An O atom (bonded to 3 In and 1 Zn at 2.04 to 2.28 Å) in InGaZnO4 in a low-density amorphous state at 5.53 g/cm³ (defect-free, quenched sample 4) was studied in r²SCAN (remark: such values missed their lab check; a learned potential made the glass), where its quadrupole coupling C_Q of ¹⁷O equals 3.51 MHz and its field-gradient asymmetry η equals 0.21. Within r²SCAN, an O atom (bonded to 1 In, 1 Ga and 2 Zn; 3.12 Å from the defect) at an O vacancy holding two H (charge 0; as two H on metals; the missing O was bonded to 1 In, 1 Ga and 2 Zn; nearest metals Zn at 1.9 Å, Ga at 1.9 Å, Zn at 2.2 Å, In at 2.8 Å and Ga at 3.4 Å) in amorphous In-Ga-Zn-O (In:Ga:Zn = 3:1:2) (remark: such values missed their lab check; a learned potential made the glass) is found to have a quadrupole coupling C_Q of ¹⁷O of -2.62 MHz and a field-gradient asymmetry η of 0.49.